Calculated properties

InSiTe3 [P-31m] (+1.6% biaxial strain in the (0001) plane) was studied in r²SCAN, where its calculated band-gap energy equals 0.73 eV.